thortveitite-type YDS, holes by HSE06 + SOC → Seebeck coefficient α for a doping density of 1e+18/cm³ at 600 K 787 μV K⁻¹, Seebeck coefficient α for a doping density of 1e+19/cm³ at 600 K 589 μV K⁻¹, Seebeck coefficient α for a doping density of 1e+20/cm³ at 600 K 392 μV K⁻¹, Seebeck coefficient α for a doping density of 1e+21/cm³ at 600 K 203 μV K⁻¹